Simulation summary

r2SCAN meta-GGA run on CaI2 (space group Pnma) finished: CBM effective mass = 0.78 m₀
GGA-PBEsol run on BaPdO3 (space group P63/mmc) finished: CBM effective mass = 0.96 m₀
GLLB-SC run on C18H12N2S2 (space group C2) finished: CBM effective mass = 2.95 m₀
r2SCAN meta-GGA run on BaSrSbBr (space group R3m) finished: CBM effective mass = 0.43 m₀
DFT-LDA run on InAl4P2As3 (space group Imm2) finished: CBM effective mass = 0.34 m₀
r2SCAN meta-GGA run on Au2SiSe2S (space group Cmc21) finished: CBM effective mass = 0.59 m₀
rVV10 run on C4H8N10O8 (space group P-1), (010) biaxial strain, ε = +0.8% (remark: doubtful) finished: CBM effective mass = 4.46 m₀
rev-vdW-DF2 run on Pb3Sb2O8 (space group C2/m) finished: CBM effective mass = 0.38 m₀
N12 run on BaCu2TiS4 (space group I222), under an applied pressure of 4.5 GPa finished: CBM effective mass = 0.51 m₀
GGA-PBEsol run on Bi2VAsO8 (space group I-4) finished: CBM effective mass = 2.20 m₀
r2SCAN meta-GGA run on MgAl2PbO6 (space group R3) finished: CBM effective mass = 0.38 m₀
GGA-PBEsol run on Ga2Al3N5 (space group Imm2) finished: CBM effective mass = 0.25 m₀
HSE06 hybrid DFT run on Cd2TeSO8 (space group P-4m2) finished: CBM effective mass = 0.51 m₀
AK13 run on Mg2ZnHgTe4 (space group Amm2) finished: CBM effective mass = 0.19 m₀
rev-vdW-DF2 run on W2Mo2SSe7 (space group P3m1), (0001) biaxial strain, ε = +1% finished: CBM effective mass = 0.70 m₀
GGA-PBEsol run on LiTaS3 (space group Pnma), +2% biaxial strain in the (010) plane finished: CBM effective mass = 0.58 m₀
GLLB-SC run on SnBi4S7 (space group P-3m1) finished: CBM effective mass = 0.28 m₀
HSEsol+SOC run on Ti2Au2AlGa (space group P-4m2) (remark: doubtful) finished: CBM effective mass = 0.62 m₀
v2-sregTM run on Ca2HgO3 (space group P-3m1) finished: CBM effective mass = 0.37 m₀
TM run on RbIrS2 (space group P-3m1) finished: CBM effective mass = 0.44 m₀
GGA-PBEsol run on Mg2HgZnS4 (space group R3m) finished: CBM effective mass = 0.17 m₀
GGA-PBEsol run on La5KS8 (space group I-4) finished: CBM effective mass = 0.69 m₀
GGA-PBEsol run on beta-gallium(III) selenide (space group Cc) finished: CBM effective mass = 0.13 m₀
SOGGA run on Ag2POF5 (space group Imm2), at the lattice parameters of Ag2AsOF5 finished: CBM effective mass = 0.58 m₀
rev-vdW-DF2 run on molybdenum diselenide (MoSe2) (space group P-6m2), under an applied pressure of 2 GPa finished: CBM effective mass = 0.54 m₀; vs lab value: MoSe2 (P63/mmc): electron mass = 0.8 m_e (monolayer)
MS2 run on AuInGeSe4 (space group I-4) finished: CBM effective mass = 0.11 m₀
GGA-PBEsol run on Ruddlesden–Popper Sr4Ti3O10, under an applied pressure of 12 GPa finished: CBM effective mass = 0.56 m₀
HSE06 hybrid DFT run on BaSrTl2I6 (space group R3) finished: CBM effective mass = 1.08 m₀
revTPSS run on AgSb2BiSe6, two-dimensional crystal finished: CBM effective mass = 0.13 m₀
mTASK run on YGaBr6 (space group Fm-3m) finished: CBM effective mass = 0.42 m₀
GLLB-SC run on anatase TiO2 (space group I41/amd), +1.12% shear strain between [001] and [100] finished: CBM effective mass = 0.80 m₀; vs lab value: unstrained TiO2 (anatase, I41/amd): electron mass = 1 m_e (smallest effective mass, slightly oxygen-deficient)
GGA-PBEsol run on Be5STe4 (space group Imm2) finished: CBM effective mass = 0.37 m₀